When orthorhombic intermetallic LaPd5 (space group Cmmm) is calculated with linear response in PBEsol, the EPC constant λ is 0.16.
When V4AlGeC2 (space group P-6m2) is calculated with linear response in PBEsol, the EPC constant λ is 0.21.
When hexagonal intermetallic SrTl2 (space group P63/mmc) is calculated with linear response in r2SCAN, the EPC constant λ is 0.25.
When AgSeS (space group Pmn21) is calculated with linear response in PBEsol, the EPC constant λ is 0.57.
We ran linear response in PBEsol on tetragonal ordered Na0.2Li0.8 (space group I4/mmm) and found that its EPC constant λ is 0.34.
We ran linear response in PBEsol on Ni4PtGaAs (space group P4/mmm) and found that its EPC constant λ is 0.10.
We ran linear response in r2SCAN on cubic rhodium bismuth hydride Rh3BiH (space group Pm-3m) and found that its EPC constant λ is 0.45.
We ran linear response in PBEsol on Li7B2 (space group P-3m1) and found that its EPC constant λ is 0.40.
We ran linear response in PBEsol on cubic lanthanum tin carbide La3SnC (space group Pm-3m) and found that its EPC constant λ is 0.86.
We ran linear response in PBEsol on hexagonal magnesium platinum silicide Mg2PtSi (space group P63/mmc) and found that its EPC constant λ is 0.28.
When B19 CdAu is calculated with linear response in PBEsol, the EPC constant λ is 0.38.
We ran linear response in PBEsol on trigonal sodium beryllium phosphide NaBe2P2 (space group P-3m1) and found that its EPC constant λ is 0.72.
When tetragonal intermetallic PdAgPb4 (space group I422) is calculated with linear response in PBEsol, the EPC constant λ is 0.65.
When cubic niobium aluminum telluride Nb6AlTe (space group F4132) is calculated with linear response in r2SCAN, the EPC constant λ is 0.99.
We ran linear response in PBEsol on tetragonal calcium ruthenium boride CaRuB (space group P4/nmm) and found that its EPC constant λ is 0.34.
When HgIn3 (space group R-3m) is calculated with linear response in PBEsol, the EPC constant λ is 1.33.